Task: estimate the binary-encounter-Bethe (BEB) theory on G0W0 levels//ωB97X-D3(BJ) result for gaseous MoCl2(CO) (name: carbonyldichloromolybdenum) (remark: not checked against measurements; a ground state's spin is unsure).
Answer: peak total electron-impact ionization cross section 15.4 Å² and electron energy at the peak of the ionization cross section 72 eV

Task: estimate the binary-encounter-Bethe (BEB) theory on G0W0 levels//ωB97X-D3(BJ) result for gaseous TaCl(NMe2) (name: chloro(dimethylamido)tantalum) (remark: not checked against measurements; a ground state's spin is unsure; spin-contaminated).
Answer: peak total electron-impact ionization cross section 18.4 Å² and electron energy at the peak of the ionization cross section 66 eV

Task: estimate the binary-encounter-Bethe (BEB) theory on Hartree-Fock orbitals with an ωB97M-V threshold result for gaseous BMe2(PH3) (name: dimethyl(phosphine)boron) (remark: this method missed its lab check).
Answer: peak total electron-impact ionization cross section 13.3 Å²

Task: estimate the binary-encounter-Bethe (BEB) theory on G0W0 levels//ωB97X-D3(BJ) result for gaseous i-C3F7CN (name: heptafluoroisobutyronitrile) (remark: this method missed its lab check).
Answer: peak total electron-impact ionization cross section 14.8 Å²